Computed values

compound, symmetry, case, method, remark, result
Si8 Ti3 V3 W2, "Pmm2, orthorhombic", "point defect Zr_W (next to 6 Si, 2 Ti and 4 W), on 1 of 4 sublattice sites", HSE06 hybrid DFT, -, "near-Fermi-level density of states (DOS, window half-width ≈ 0.4 eV) 0.349 states/eV per atom"
La1 O12 Ta4, "Im3̄m, cubic", "point defect Laᵢ⁰, periodic cell with 34 atoms", r2SCAN meta-GGA, -, "near-Fermi-level density of states (DOS, window half-width ≈ 0.4 eV) 0.136 states/eV per atom"
B4 Nb1 Ta3, "Pm3̄m, cubic", -, MS-PBEl, -, "near-Fermi-level density of states (DOS, window half-width ≈ 0.4 eV) 0.201 states/eV per atom; energy relative to the composition-weighted average of TaB and NbB in their Fm3̄m forms -1.380 meV/atom"
Ca2Ga2Al5, P4/mmm, "Si substituting for Ga, 1 in 8", GGA-PBEsol, -, "near-Fermi-level density of states (DOS, window half-width ≈ 0.4 eV) 0.332 states/eV per atom"
Ga4 Pd1 Sc5, "P4/mmm, tetragonal", "point defect Sc_Pd⁰, periodic cell with 40 atoms", r2SCAN meta-GGA, -, "near-Fermi-level density of states (DOS, window half-width ≈ 0.4 eV) 0.610 states/eV per atom"
In4Sn4BiSb3, P-43m, -, HSE06 hybrid DFT, doubtful, "near-Fermi-level density of states (DOS, window half-width ≈ 0.4 eV) 0.235 states/eV per atom"
Au8 Ca1 Pd4, "C2/m, monoclinic", "point defect V_Au⁰ (14-fold site), periodic cell with 26 atoms", GGA-PBEsol, -, "near-Fermi-level density of states (DOS, window half-width ≈ 0.4 eV) 0.435 states/eV per atom"
lead cobalt tungstate, "C2/m, monoclinic", "point defect Fe_Co, on 1 of 4 sublattice sites", GGA-PBEsol, not the ground state, "near-Fermi-level density of states (DOS, window half-width ≈ 0.4 eV) 0.306 states/eV per atom; spin polarization P close to the Fermi level -96.24 %; total spin magnetic moment of the cell 13 μB; maximum site-projected spin moment 3.724 μB"
Ni1 V1, "P4/nmm, tetragonal", "point defect Co_Ni, on 1 of 16 sublattice sites", rMS-RPBEl, -, "near-Fermi-level density of states (DOS, window half-width ≈ 0.4 eV) 0.873 states/eV per atom"
Ge2 Ta1 Ti2, "P4/mbm, tetragonal", "point defect V_Ta⁰, periodic cell with 30 atoms", DFT-LDA, -, "near-Fermi-level density of states (DOS, window half-width ≈ 0.4 eV) 0.618 states/eV per atom"
P1 Pd3 Pt1, "C2/m, monoclinic", "point defect Ir_Pt, on 1 of 6 sublattice sites", DFT-LDA, -, "near-Fermi-level density of states (DOS, window half-width ≈ 0.4 eV) 0.521 states/eV per atom"
Ag2 Si4 Y3, "C2/m, monoclinic", "point defect V_Y⁰ (site 1 of 2), periodic cell with 27 atoms", HSE06 hybrid DFT, -, "near-Fermi-level density of states (DOS, window half-width ≈ 0.4 eV) 0.284 states/eV per atom"
O7 Sr3 Ta2, "I4/mmm, tetragonal", "point defect V_Ta⁰, periodic cell with 24 atoms", optPBE-vdW, -, "near-Fermi-level density of states (DOS, window half-width ≈ 0.4 eV) 0.399 states/eV per atom"
Mn3 Se2 Sn2, "R3̄m, rhombohedral", "point defect Sb_Sn (12-fold site), on 1 of 8 sublattice sites", GGA-PBEsol, -, "near-Fermi-level density of states (DOS, window half-width ≈ 0.4 eV) 0.584 states/eV per atom; spin polarization P close to the Fermi level -13.68 %; total spin magnetic moment of the cell 21.44 μB; maximum site-projected spin moment 1.905 μB"
Ti6CN2O3, P-1, "neutral N vacancy, 36-atom cell", DFT-LDA, -, "near-Fermi-level density of states (DOS, window half-width ≈ 0.4 eV) 0.495 states/eV per atom"
chromium(III) nitride, "I4/m, tetragonal", "point defect Fe_Cr, on 1 of 12 sublattice sites", r2SCAN meta-GGA, -, "near-Fermi-level density of states (DOS, window half-width ≈ 0.4 eV) 0.670 states/eV per atom"
pyrochlore iridate Y₂Ir₂O₇, -, -, HSE06 hybrid DFT, -, "near-Fermi-level density of states (DOS, window half-width ≈ 0.4 eV) 0.331 states/eV per atom"
L12 Pt3In, Pm-3m, "Bi substituting for Pt, 4.17% Bi", HSE12, -, "near-Fermi-level density of states (DOS, window half-width ≈ 0.4 eV) 0.340 states/eV per atom"
Sc2AuAg3, P4mm, "Zr substituting for Sc (next to 9 Ag and 1 Au), 1 in 8", HISS, -, "near-Fermi-level density of states (DOS, window half-width ≈ 0.4 eV) 0.278 states/eV per atom"
Ti3Nb2Ge3, P63/mcm, -, r2SCAN+SOC, -, "near-Fermi-level density of states (DOS, window half-width ≈ 0.4 eV) 0.672 states/eV per atom"
Ga2 Mg1 Pd4 Sc1, "P4/mmm, tetragonal", "point defect Cu_Pd, on 1 of 16 sublattice sites", r2SCAN meta-GGA, -, "near-Fermi-level density of states (DOS, window half-width ≈ 0.4 eV) 0.420 states/eV per atom"
Al2 C3 Hf1 Ti4, "R3m, rhombohedral", -, GGA-PBEsol, -, "near-Fermi-level density of states (DOS, window half-width ≈ 0.4 eV) 0.353 states/eV per atom"
Ga1 In1 Ti2, "P4/mmm, tetragonal", -, r2SCAN meta-GGA, -, "near-Fermi-level density of states (DOS, window half-width ≈ 0.4 eV) 0.681 states/eV per atom"
Al2 Cu1 Mn1 Pt2 Ti2, "P4̄m2, tetragonal", "point defect V_Pt⁰ (site 2 of 2), periodic cell with 32 atoms", HISS, -, "near-Fermi-level density of states (DOS, window half-width ≈ 0.4 eV) 0.271 states/eV per atom"
Ge1 Ni5 Si1, "P4/mmm, tetragonal", "point defect Bi_Ge, on 1 of 4 sublattice sites", mBEEF, -, "near-Fermi-level density of states (DOS, window half-width ≈ 0.4 eV) 0.391 states/eV per atom"
Ca1 Ir1 Pt1 Si2, "Cmme, orthorhombic", "point defect Ru_Ir, on 1 of 6 sublattice sites", r2SCAN meta-GGA, -, "near-Fermi-level density of states (DOS, window half-width ≈ 0.4 eV) 0.360 states/eV per atom"
Ir1 Ni1 Sr2, "R3m, rhombohedral", -, vdW-DF-C09, -, "near-Fermi-level density of states (DOS, window half-width ≈ 0.4 eV) 1.160 states/eV per atom"
Al5 Co1 Ni3 Pt1, "P4mm, tetragonal", -, DFT-LDA, -, "near-Fermi-level density of states (DOS, window half-width ≈ 0.4 eV) 0.463 states/eV per atom"
C2 Ga1 Ni1 V4, "P6̄m2, hexagonal", "point defect Si_Ga, on 1 of 4 sublattice sites", TM, -, "near-Fermi-level density of states (DOS, window half-width ≈ 0.4 eV) 0.619 states/eV per atom"
Bi1 O2 Y2, "I4/mmm, tetragonal", -, r2SCAN+SOC, -, "near-Fermi-level density of states (DOS, window half-width ≈ 0.4 eV) 0.125 states/eV per atom"
Al1 Co2 Ge1, "P4/mmm, tetragonal", -, GGA-PBEsol, -, "near-Fermi-level density of states (DOS, window half-width ≈ 0.4 eV) 0.566 states/eV per atom"
Ir1 Sn2, "Fm3̄m, cubic", "point defect Ag_Sn, on 1 of 16 sublattice sites", HSE06 hybrid DFT, -, "near-Fermi-level density of states (DOS, window half-width ≈ 0.4 eV) 0.402 states/eV per atom"